K2NaLaF6 in P4/mbm / r2SCAN / energy relative to the I4/m ordering 35.48 meV per atom